TiMnFeCo(110) slab (space group F-43m), 8.1 Å thick
functional: r²SCAN
remark: doubtful
electronic density of states near the Fermi level (within about 0.2 eV): 0.708 states/eV per atom
spin polarization near the Fermi level: -26.57 %
largest atomic spin magnetic moment: 3.666 μ_B

LaNi2SbN(100) slab (space group Cmcm), 3.8 Å thick
functional: HSE06
electronic density of states near the Fermi level (within about 0.2 eV): 0.284 states/eV per atom

LaGaAl3 (space group I4mm), (100) surface, 4.3 Å film
functional: r²SCAN
remark: doubtful
electronic density of states near the Fermi level (within about 0.2 eV): 0.619 states/eV per atom

WPt2 (space group Cmcm), (001) surface, 4.5 Å film
functional: HSE03
electronic density of states near the Fermi level (within about 0.2 eV): 0.671 states/eV per atom

Mg2Ir3Zn6, (100) film, about 9 Å thick (on the ordered crystal's own axes)
functional: LDA
electronic density of states near the Fermi level (within about 0.2 eV): 0.458 states/eV per atom

LaAgAl4Ge2 (space group R-3m)
functional: r²SCAN
electronic density of states near the Fermi level (within about 0.2 eV): 0.209 states/eV per atom

SrNiSi2 (space group R-3m)
functional: r2SCAN+rVV10
electronic density of states near the Fermi level (within about 0.2 eV): 0.295 states/eV per atom
mean magnitude of the group velocity on the Fermi surface: 6.626 10⁵ m/s

CaPtAl2, slab model of the (11-20) surface, about 9 Å thick, orientation given in the ordered crystal's axes, with indium in place of the outermost aluminum
functional: HISS
electronic density of states near the Fermi level (within about 0.2 eV): 0.407 states/eV per atom

TaW5(100) slab (space group C2/m), 19.0 Å thick
functional: PBEsol
electronic density of states near the Fermi level (within about 0.2 eV): 0.573 states/eV per atom

CoPt3 (space group Pmmm)
functional: r²SCAN
electronic density of states near the Fermi level (within about 0.2 eV): 0.943 states/eV per atom
mean magnitude of the group velocity on the Fermi surface: 3.783 10⁵ m/s
spin polarization near the Fermi level: -29.46 %
largest atomic spin magnetic moment: 2.251 μ_B
observed: CoPt3 (Cu3Au type, Pm-3m): ordered moment 1.64 μB (for Co, atomically ordered)

Sc2IrCoGa4(010) slab (space group Amm2), 10.2 Å thick
functional: r²SCAN
electronic density of states near the Fermi level (within about 0.2 eV): 0.728 states/eV per atom

Mn2FeCo (space group I4/mmm), (100) surface, 6.9 Å film
functional: PBEsol
remark: doubtful
electronic density of states near the Fermi level (within about 0.2 eV): 1.473 states/eV per atom
spin polarization near the Fermi level: -28.27 %
largest atomic spin magnetic moment: 2.404 μ_B

MgIrZn, slab model of the (110) surface, thickness: approx. 9 Å
functional: HISS+SOC
electronic density of states near the Fermi level (within about 0.2 eV): 0.430 states/eV per atom

Sc4S (space group R-3m), (10-11) surface, 8.8 Å film
functional: HSE06
remark: doubtful: the cells may differ in a second way, such as a distortion that only some of them made, so their differences needn't come from the stated change
electronic density of states near the Fermi level (within about 0.2 eV): 0.828 states/eV per atom

ordered TiIn0.8Al0.2(110) slab (space group P4/mmm), 8.3 Å thick
functional: r2SCAN+rVV10
electronic density of states near the Fermi level (within about 0.2 eV): 1.091 states/eV per atom

ordered Hf0.5Ti1.5Mn (space group P4/mmm)
functional: HISS
electronic density of states near the Fermi level (within about 0.2 eV): 0.631 states/eV per atom

La2Rh2Pd(101) slab (space group P4/mbm), 6.9 Å thick
functional: optB88-vdW
electronic density of states near the Fermi level (within about 0.2 eV): 0.379 states/eV per atom

Sc2Ru3Al(100) slab (space group Cmmm), 4.3 Å thick
functional: r2SCAN+SOC
electronic density of states near the Fermi level (within about 0.2 eV): 1.234 states/eV per atom

Ag4CuS2 (space group R-3m)
functional: BEEF-vdW
remark: doubtful: the average over energy may be far from the value at the Fermi level itself, and can even change the other way
electronic density of states near the Fermi level (within about 0.2 eV): 0.390 states/eV per atom

MoPd2(10-11) slab (space group R-3m), 11.9 Å thick
functional: BLYP
electronic density of states near the Fermi level (within about 0.2 eV): 1.122 states/eV per atom

Pd2Ge3(001) slab (space group Pnma), 9.5 Å thick
functional: PBEsol
electronic density of states near the Fermi level (within about 0.2 eV): 0.375 states/eV per atom

BaFeP (space group P4/nmm)
functional: TM
electronic density of states near the Fermi level (within about 0.2 eV): 0.765 states/eV per atom

Hf2Ru6C (space group Fm-3m)
functional: HSE06
electronic density of states near the Fermi level (within about 0.2 eV): 0.492 states/eV per atom

RuRh, slab model of the (10-11) surface, ~9 Å thick ({20-21} of the parent hexagonal lattice), outermost Rh replaced by Pt
functional: PBEsol
electronic density of states near the Fermi level (within about 0.2 eV): 1.237 states/eV per atom